Relaxed structures from a DFT study of these cases:
- the reaction NiCl2* + PMe3(g) → NiCl2(PMe3)* at a top Ni atom (originally bonded to 5 O) on bare NiO(100)
- the reaction NiCl2(PMe3)* + 2 H* (on O) → Ni vacancy holding 2 H + NiCl2(PMe3)(g) at a top Ni atom (originally bonded to 5 O) on bare NiO(100)
- the reaction Ni* + 2 HCl(g) + PMe3(g) → Ni vacancy holding 2 H + NiCl2(PMe3)(g) at a top Ni atom (originally bonded to 5 O) on bare NiO(100)
- the etch reaction NiO(s) + 2 HCl(g) + PMe3(g) → NiCl2(PMe3)(g) + H2O(g) of bulk NiO (Fm-3m)
- a top Ni atom (originally bonded to 5 O) carrying 2 Cl (the surface has 2 H on its O atoms) on bare NiO(100)
- a top Ni atom (originally bonded to 5 O) carrying 2 Cl and 1 PMe3 (the surface has 2 H on its O atoms) on bare NiO(100)

They can include metastable forms and reference structures, such as a clean host or a free molecule. Learned potentials proposed many of the starting structures, and made any amorphous part.

A slab (C3Cl2H11Ni80O80P, net moment 2 μB), relaxed in r2SCAN+rVV10 with the first 64 atoms held:
177
Lattice="11.7531 0 0 2.9383 11.7208 0 0 0 27.5" pbc="T T F"
O 0 0.001 6
O 2.938 0.001 6
O 5.876 0.001 6
O 8.815 0.001 6
Ni 1.469 1.471 6.013
Ni 4.407 1.471 6.012
Ni 7.346 1.471 6.012
Ni 10.284 1.471 6.012
O 2.938 2.932 6
O 5.876 2.932 6
O 8.815 2.932 6
O 11.753 2.932 6
Ni 1.469 4.401 6.013
Ni 4.407 4.401 6.013
Ni 7.346 4.401 6.013
Ni 10.284 4.401 6.013
O 2.938 5.862 6
O 5.876 5.862 6
O 8.815 5.862 6
O 11.753 5.862 6
Ni 4.407 7.331 6.013
Ni 7.346 7.331 6.013
Ni 10.284 7.331 6.013
Ni 13.222 7.331 6.013
O 2.938 8.792 6
O 5.877 8.792 6
O 8.815 8.792 6
O 11.753 8.792 6
Ni 4.407 10.261 6.013
Ni 7.346 10.261 6.013
Ni 10.284 10.261 6.013
Ni 13.222 10.261 6.013
Ni 2.938 2.915 8.049
Ni 5.877 2.915 8.049
Ni 8.815 2.915 8.049
Ni 11.753 2.915 8.049
Ni 2.938 5.845 8.049
Ni 5.877 5.845 8.049
Ni 8.815 5.845 8.049
Ni 11.753 5.845 8.049
Ni 2.938 8.775 8.049
Ni 5.877 8.775 8.049
Ni 8.815 8.775 8.049
Ni 11.753 8.775 8.049
Ni 2.938 11.705 8.049
Ni 5.876 11.705 8.049
Ni 8.815 11.705 8.049
Ni 11.753 11.705 8.049
O 1.469 1.448 8.062
O 4.407 1.448 8.061
O 7.346 1.448 8.061
O 10.284 1.448 8.062
O 1.469 4.378 8.062
O 4.407 4.378 8.062
O 7.346 4.378 8.062
O 10.284 4.378 8.062
O 4.407 7.308 8.062
O 7.346 7.308 8.062
O 10.284 7.308 8.062
O 13.222 7.308 8.062
O 4.407 10.238 8.062
O 7.346 10.238 8.062
O 10.284 10.238 8.062
O 13.222 10.238 8.062
Ni 1.473 1.443 10.127
Ni 4.404 1.442 10.126
Ni 7.344 1.441 10.123
Ni 10.286 1.442 10.122
O 2.938 2.908 10.131
O 5.871 2.904 10.125
O 8.815 2.903 10.121
O 11.757 2.911 10.13
Ni 1.476 4.377 10.137
Ni 4.411 4.379 10.133
Ni 7.343 4.374 10.129
Ni 10.286 4.372 10.124
O 2.929 5.829 10.137
O 5.886 5.831 10.131
O 8.82 5.837 10.125
O 11.762 5.841 10.132
Ni 4.407 7.302 10.123
Ni 7.339 7.297 10.132
Ni 10.283 7.302 10.126
Ni 13.228 7.306 10.145
O 5.881 8.778 10.137
O 8.807 8.766 10.132
O 11.752 8.766 10.129
Ni 4.403 10.225 10.146
Ni 7.34 10.227 10.139
Ni 10.28 10.229 10.123
Ni 13.226 10.228 10.135
O 2.945 11.697 10.129
O 5.875 11.691 10.133
O 8.812 11.694 10.129
O 11.756 11.694 10.126
O 2.925 8.778 10.155
O 4.4 7.3 12.111
O 1.474 1.448 12.193
O 4.412 1.433 12.188
O 7.345 1.429 12.189
O 10.28 1.439 12.183
Ni 2.947 2.908 12.213
Ni 5.884 2.897 12.197
Ni 8.817 2.894 12.197
Ni 11.763 2.904 12.201
O 1.499 4.388 12.227
O 4.412 4.367 12.202
O 7.358 4.351 12.181
O 10.292 4.355 12.185
Ni 8.817 5.817 12.197
Ni 11.762 5.828 12.205
Ni 2.982 5.873 12.222
O 7.341 7.292 12.201
O 10.276 7.294 12.187
Ni 5.833 8.713 12.22
Ni 8.8 8.753 12.214
Ni 11.747 8.76 12.196
O 7.323 10.201 12.233
O 10.271 10.235 12.184
O 13.224 10.224 12.215
Ni 2.938 11.694 12.197
Ni 5.877 11.683 12.208
Ni 8.805 11.685 12.201
Ni 11.747 11.69 12.196
Ni 5.856 5.852 12.261
O 13.237 7.304 12.253
Ni 2.966 8.728 12.28
O 4.4 10.212 12.253
O 11.735 0.032 14.216
Ni 1.483 1.433 14.238
Ni 4.411 1.423 14.238
Ni 7.347 1.412 14.236
Ni 10.288 1.436 14.225
Ni 4.5 4.311 14.236
Ni 7.388 4.303 14.242
Ni 10.287 4.34 14.233
O 8.859 5.8 14.249
O 11.734 5.787 14.227
Ni 7.376 7.177 14.231
Ni 10.269 7.27 14.236
O 11.679 8.765 14.214
Ni 10.257 10.196 14.223
Ni 13.161 10.27 14.244
O 5.907 11.706 14.234
O 5.889 2.831 14.251
O 2.95 2.891 14.266
O 8.832 2.86 14.262
O 11.756 2.889 14.259
Ni 1.43 4.304 14.275
O 2.943 5.713 14.297
O 6.004 5.678 14.28
Ni 13.106 7.311 14.321
O 5.977 8.744 14.294
O 8.796 8.739 14.267
Ni 4.381 10.332 14.321
Ni 7.387 10.257 14.284
O 8.824 11.673 14.262
O 11.737 11.678 14.259
O 2.804 8.882 14.4
H 3.377 6.323 14.909
H 5.362 8.301 14.895
Ni 2.438 9.25 16.263
H 9.72 0.79 16.542
H 10.878 10.545 16.614
Cl 13.169 7.317 16.7
Cl 4.374 10.284 16.706
H 11.319 0.763 17.327
C 10.269 0.501 17.444
H 11.022 9.09 17.623
C 11.241 10.156 17.57
P 13.035 10.424 17.639
H 9.841 1.025 18.301
H 10.74 10.688 18.381
C 13.492 10.092 19.366
H 2.795 10.327 19.501
H 13.34 9.033 19.575
H 12.89 10.692 20.052

A slab (C3Cl2H11Ni80O80P), relaxed in r2SCAN+rVV10 with the first 64 atoms held:
177
Lattice="11.7531 0 0 2.9383 11.7208 0 0 0 27.5" pbc="T T F"
O 0 0.001 6
O 2.938 0.001 6
O 5.876 0.001 6
O 8.815 0.001 6
Ni 1.469 1.471 6.013
Ni 4.407 1.471 6.012
Ni 7.346 1.471 6.012
Ni 10.284 1.471 6.012
O 2.938 2.932 6
O 5.876 2.932 6
O 8.815 2.932 6
O 11.753 2.932 6
Ni 1.469 4.401 6.013
Ni 4.407 4.401 6.013
Ni 7.346 4.401 6.013
Ni 10.284 4.401 6.013
O 2.938 5.862 6
O 5.876 5.862 6
O 8.815 5.862 6
O 11.753 5.862 6
Ni 4.407 7.331 6.013
Ni 7.346 7.331 6.013
Ni 10.284 7.331 6.013
Ni 13.222 7.331 6.013
O 2.938 8.792 6
O 5.877 8.792 6
O 8.815 8.792 6
O 11.753 8.792 6
Ni 4.407 10.261 6.013
Ni 7.346 10.261 6.013
Ni 10.284 10.261 6.013
Ni 13.222 10.261 6.013
Ni 2.938 2.915 8.049
Ni 5.877 2.915 8.049
Ni 8.815 2.915 8.049
Ni 11.753 2.915 8.049
Ni 2.938 5.845 8.049
Ni 5.877 5.845 8.049
Ni 8.815 5.845 8.049
Ni 11.753 5.845 8.049
Ni 2.938 8.775 8.049
Ni 5.877 8.775 8.049
Ni 8.815 8.775 8.049
Ni 11.753 8.775 8.049
Ni 2.938 11.705 8.049
Ni 5.876 11.705 8.049
Ni 8.815 11.705 8.049
Ni 11.753 11.705 8.049
O 1.469 1.448 8.062
O 4.407 1.448 8.061
O 7.346 1.448 8.061
O 10.284 1.448 8.062
O 1.469 4.378 8.062
O 4.407 4.378 8.062
O 7.346 4.378 8.062
O 10.284 4.378 8.062
O 4.407 7.308 8.062
O 7.346 7.308 8.062
O 10.284 7.308 8.062
O 13.222 7.308 8.062
O 4.407 10.238 8.062
O 7.346 10.238 8.062
O 10.284 10.238 8.062
O 13.222 10.238 8.062
Ni 1.473 1.438 10.135
Ni 4.403 1.443 10.136
Ni 7.342 1.445 10.129
Ni 10.289 1.438 10.128
O 2.943 2.907 10.137
O 5.87 2.91 10.139
O 8.814 2.905 10.128
O 11.757 2.903 10.128
Ni 1.475 4.373 10.133
Ni 4.405 4.376 10.149
Ni 7.342 4.371 10.136
Ni 10.285 4.366 10.12
O 2.933 5.824 10.133
O 5.886 5.824 10.139
O 8.813 5.835 10.125
O 11.751 5.834 10.117
Ni 4.405 7.3 10.119
Ni 7.343 7.301 10.13
Ni 10.283 7.302 10.118
Ni 13.228 7.301 10.119
O 2.934 8.778 10.136
O 5.886 8.778 10.14
O 8.812 8.77 10.125
O 11.75 8.771 10.118
Ni 7.34 10.233 10.138
Ni 10.283 10.238 10.12
Ni 13.229 10.23 10.134
O 2.945 11.694 10.137
O 5.874 11.693 10.141
O 8.812 11.7 10.129
O 11.754 11.7 10.127
Ni 4.407 10.227 10.15
O 4.421 7.289 12.104
O 1.47 1.429 12.205
O 4.404 1.437 12.208
O 7.346 1.443 12.197
O 10.29 1.432 12.195
Ni 2.937 2.904 12.221
Ni 5.869 2.913 12.228
Ni 8.818 2.891 12.199
Ni 11.763 2.89 12.206
O 1.474 4.37 12.201
O 7.34 4.38 12.215
O 10.285 4.351 12.182
Ni 8.823 5.817 12.195
Ni 11.75 5.816 12.18
Ni 2.964 5.87 12.244
Ni 5.841 5.86 12.226
O 7.347 7.295 12.197
O 10.283 7.297 12.173
O 13.201 7.295 12.159
Ni 2.967 8.707 12.245
Ni 5.844 8.722 12.224
Ni 8.822 8.772 12.193
Ni 11.749 8.772 12.18
O 7.339 10.213 12.22
O 10.282 10.244 12.182
O 13.226 10.221 12.202
Ni 2.944 11.674 12.221
Ni 5.871 11.676 12.235
Ni 8.813 11.702 12.201
Ni 11.76 11.694 12.203
O 4.406 4.38 12.267
O 4.411 10.205 12.268
Ni 7.349 1.422 14.246
Ni 10.296 1.404 14.245
Ni 1.449 4.334 14.248
Ni 10.308 4.319 14.229
O 11.726 5.799 14.227
Ni 7.535 7.278 14.216
Ni 10.307 7.277 14.215
Ni 13.122 7.278 14.17
O 8.891 8.772 14.25
O 11.722 8.758 14.226
Ni 10.303 10.234 14.228
Ni 1.473 1.403 14.256
Ni 4.402 1.441 14.257
O 2.917 2.877 14.266
O 5.873 2.889 14.27
O 8.842 2.856 14.258
O 11.758 2.872 14.262
Ni 4.339 4.348 14.35
Ni 7.429 4.264 14.26
O 2.831 5.824 14.267
O 6.152 5.796 14.314
O 8.893 5.792 14.25
O 2.825 8.75 14.281
O 6.152 8.766 14.31
Ni 13.2 10.217 14.25
Ni 7.429 10.297 14.268
O 5.876 11.68 14.277
O 8.836 11.711 14.26
O 11.755 11.684 14.259
O 14.678 11.682 14.267
Ni 4.342 10.213 14.356
H 5.701 5.937 15.171
H 5.698 8.621 15.165
Ni 3.375 7.269 15.595
H 11.8 5.841 16.53
H 11.868 8.82 16.521
Cl 4.448 5.332 16.65
Cl 4.466 9.211 16.654
P 13.576 7.295 17.288
H 1.285 4.964 17.445
C 12.441 5.879 17.412
C 12.516 8.768 17.399
H 13.159 9.651 17.41
H 11.834 5.945 18.318
H 11.913 8.748 18.31
C 2.665 7.275 18.9
H 3.258 6.366 18.984
H 3.33 8.134 18.971
H 1.924 7.31 19.702

A slab (C3Cl2H11Ni80O80P), relaxed in r2SCAN+rVV10 with the first 64 atoms held:
177
Lattice="11.7531 0 0 2.9383 11.7208 0 0 0 27.5" pbc="T T F"
O 0 0.001 6
O 2.938 0.001 6
O 5.876 0.001 6
O 8.815 0.001 6
Ni 1.469 1.471 6.013
Ni 4.407 1.471 6.012
Ni 7.346 1.471 6.012
Ni 10.284 1.471 6.012
O 2.938 2.932 6
O 5.876 2.932 6
O 8.815 2.932 6
O 11.753 2.932 6
Ni 1.469 4.401 6.013
Ni 4.407 4.401 6.013
Ni 7.346 4.401 6.013
Ni 10.284 4.401 6.013
O 2.938 5.862 6
O 5.876 5.862 6
O 8.815 5.862 6
O 11.753 5.862 6
Ni 4.407 7.331 6.013
Ni 7.346 7.331 6.013
Ni 10.284 7.331 6.013
Ni 13.222 7.331 6.013
O 2.938 8.792 6
O 5.877 8.792 6
O 8.815 8.792 6
O 11.753 8.792 6
Ni 4.407 10.261 6.013
Ni 7.346 10.261 6.013
Ni 10.284 10.261 6.013
Ni 13.222 10.261 6.013
Ni 2.938 2.915 8.049
Ni 5.877 2.915 8.049
Ni 8.815 2.915 8.049
Ni 11.753 2.915 8.049
Ni 2.938 5.845 8.049
Ni 5.877 5.845 8.049
Ni 8.815 5.845 8.049
Ni 11.753 5.845 8.049
Ni 2.938 8.775 8.049
Ni 5.877 8.775 8.049
Ni 8.815 8.775 8.049
Ni 11.753 8.775 8.049
Ni 2.938 11.705 8.049
Ni 5.876 11.705 8.049
Ni 8.815 11.705 8.049
Ni 11.753 11.705 8.049
O 1.469 1.448 8.062
O 4.407 1.448 8.061
O 7.346 1.448 8.061
O 10.284 1.448 8.062
O 1.469 4.378 8.062
O 4.407 4.378 8.062
O 7.346 4.378 8.062
O 10.284 4.378 8.062
O 4.407 7.308 8.062
O 7.346 7.308 8.062
O 10.284 7.308 8.062
O 13.222 7.308 8.062
O 4.407 10.238 8.062
O 7.346 10.238 8.062
O 10.284 10.238 8.062
O 13.222 10.238 8.062
Ni 1.473 1.442 10.128
Ni 4.404 1.441 10.126
Ni 7.344 1.44 10.122
Ni 10.287 1.441 10.123
O 2.94 2.909 10.131
O 5.875 2.902 10.125
O 8.818 2.903 10.121
O 11.759 2.91 10.13
Ni 1.476 4.376 10.138
Ni 4.411 4.379 10.133
Ni 7.343 4.374 10.129
Ni 10.287 4.372 10.124
O 2.924 5.833 10.137
O 5.883 5.83 10.131
O 8.818 5.837 10.125
O 11.759 5.84 10.133
Ni 4.407 7.301 10.123
Ni 7.339 7.297 10.132
Ni 10.283 7.302 10.127
Ni 13.227 7.306 10.145
O 5.882 8.779 10.138
O 8.809 8.764 10.132
O 11.756 8.765 10.131
Ni 4.404 10.226 10.146
Ni 7.34 10.226 10.139
Ni 10.28 10.228 10.124
Ni 13.225 10.23 10.136
O 2.942 11.695 10.131
O 5.872 11.691 10.135
O 8.809 11.693 10.13
O 11.753 11.696 10.126
O 2.928 8.778 10.153
O 4.397 7.302 12.111
O 1.475 1.443 12.195
O 4.411 1.433 12.19
O 7.344 1.429 12.185
O 10.286 1.441 12.184
Ni 2.946 2.907 12.212
Ni 5.884 2.898 12.195
Ni 8.819 2.895 12.196
Ni 11.765 2.904 12.201
O 1.498 4.386 12.228
O 4.411 4.368 12.201
O 7.359 4.351 12.181
O 10.292 4.356 12.186
Ni 8.819 5.817 12.196
Ni 11.764 5.828 12.206
Ni 2.982 5.875 12.221
O 7.343 7.291 12.2
O 10.279 7.293 12.189
Ni 5.831 8.712 12.218
Ni 8.8 8.751 12.213
Ni 11.748 8.759 12.203
O 7.322 10.201 12.234
O 10.27 10.229 12.185
O 13.219 10.229 12.217
Ni 2.938 11.691 12.204
Ni 5.876 11.681 12.21
Ni 8.805 11.684 12.201
Ni 11.746 11.691 12.192
Ni 5.855 5.854 12.26
O 13.234 7.304 12.257
Ni 2.953 8.74 12.264
O 4.399 10.213 12.259
O 11.738 0.018 14.232
Ni 1.485 1.43 14.24
Ni 4.411 1.421 14.238
Ni 7.344 1.415 14.228
Ni 10.291 1.434 14.223
O 5.889 2.832 14.25
Ni 4.501 4.309 14.233
Ni 7.388 4.304 14.241
Ni 10.29 4.339 14.234
O 8.861 5.799 14.248
O 11.736 5.788 14.229
Ni 7.381 7.175 14.229
Ni 10.274 7.267 14.237
O 11.692 8.762 14.229
Ni 10.259 10.193 14.222
O 5.904 11.701 14.237
O 11.729 11.69 14.243
O 2.95 2.886 14.265
O 8.834 2.863 14.26
O 11.757 2.885 14.26
Ni 1.432 4.302 14.278
O 2.94 5.708 14.294
O 6.006 5.68 14.279
Ni 13.119 7.305 14.332
O 5.98 8.744 14.287
O 8.8 8.734 14.267
Ni 4.39 10.321 14.336
Ni 7.39 10.253 14.285
Ni 13.155 10.277 14.26
O 8.823 11.673 14.262
O 2.807 8.864 14.402
H 3.371 6.297 14.928
H 5.383 8.292 14.9
Ni 2.564 9.108 16.28
H 9.612 1.016 16.404
H 10.698 10.877 16.399
Cl 4.491 10.185 16.745
Cl 13.24 7.174 16.765
H 11.263 0.828 17.062
H 10.882 9.233 17.075
C 10.207 0.611 17.228
C 11.1 10.29 17.23
P 12.902 10.53 17.292
H 9.874 1.079 18.157
H 10.633 10.634 18.155
C 13.312 10.122 19.026
H 13.117 9.064 19.201
H 2.617 10.32 19.2
H 12.709 10.725 19.708
